Calculated properties

compound  case  functional  remark  result
c-In2O3  Br substitutional on O, spin-polarized, total moment 0 μB at charge state +3 and 1 μB at charge state +2  HISS  a lower electronic state was found; such barriers missed their lab check, and real ones can be far lower  Marcus capture barrier (electron capture at charge +3) 0.03 eV
gas-phase conversion of MoF6 to Mo(CH3S)F5 via protonolysis by CH3SH with release of HF  -  r²SCAN-D4//ωB97X-D3(BJ)  the same calculation in ωB97M-V missed its lab check on transition metals' reaction enthalpies  reaction enthalpy at 298 K 31.8 kJ/mol
RhCl3 adsorbed on Si-terminated MnP-type RhSi(011) (axes b < a < c) precovered with 8.2 I per nm²  1.58 nm² cell  RPBE//rev-vdW-DF2  the same calculation in rev-vdW-DF2 missed its lab check on clean surfaces; the layer rearranges into a higher form than its reference, and a lower one may exist  adsorption energy (negative if bound) -0.18 eV
amorphous GaZnO_x (Ga/Zn = 5/1)  O atom (bonded to 3 Ga at 1.80 to 1.95 Å), no defects, quench #7  HSE06 on r²SCAN geometries  such values missed their lab check; a learned potential made the glass  quadrupole coupling C_Q of ¹⁷O 5.47 MHz
Si0.5Ge0.5(100) passivated with OH on the Si end and H on the Ge end of every dimer, switching sides from one dimer to the next in the row  surface Ge atom (bonded to H, Si and Ge, and to Ru of the adsorbate; 1.4 Å below the adsorbate-free surface's top heavy atom) beside reacted RuO4 (split into O2Ru (on Ge and Si), O (on Si) and O (on Ge and Si)), adsorption density 0.82 nm⁻²  r²SCAN ΔSCF on r²SCAN+rVV10 geometries  its lab check passed, but had no case like this; one random arrangement of the alloy; a 3p hole stands in for the 3d one; other products may be lower  core-level Ge 3d5/2 binding energy (from the vacuum level of the adsorbate-free surface, calibrated to one measured line) 33.43 eV; core-level Ge 3d5/2 binding-energy shift (relative to the substrate's own line) 0.12 eV; initial-state part of the Ge 3d5/2 shift (relative to the substrate's own line) -0.09 eV; final-state (screening) part of the Ge 3d5/2 shift (relative to the substrate's own line) 0.21 eV
acid ionization of [Sr(C3H2O4)(H2O)7] to [Sr(C3H2O4)(OH)(H2O)5]⁻ and H⁺ with loss of H2O in aqueous solution  ligand, in any protonation state: malonate  r²SCAN-D4/SMD//B3LYP-D4 with 12 explicit outer waters  the same calculation in ωB97M-V/SMD missed its lab check; the method's mean absolute error on like measurements is 2.6 log units  pKa at 25 °C 11.6
CH3(ads) on CO-precovered Rh(211) with a CO areal density of 9.4 × 10^14 cm⁻²  1.07 nm² surface supercell  RPBE//rev-vdW-DF2  the same calculation in rev-vdW-DF2 missed its lab check on clean surfaces; the layer rearranges into a higher form than its reference, and a lower one may exist  adsorption energy (negative if bound) -0.59 eV; change in adsorption energy from the clean surface (positive if weaker) 1.29 eV
β-Si3N4(0001) with 6.0 Si-H and 6.0 NH per nm²  etch step (*N)2(*NH)SiH + HF(g) → (*N)2(*NH)SiF + H2(g) (HF replacing H), 1.50 nm² cell  r²SCAN+rVV10  -  Si-F distance at the transition state (a bond that the reaction forms) 2.02 Å; H-H distance at the transition state (a bond that the reaction forms) 0.93 Å; F-H distance at the transition state (a bond that the reaction breaks) 1.22 Å; Si-H distance at the transition state (a bond that the reaction breaks) 1.70 Å; lower bound on the transition state's imaginary frequency 822 cm-1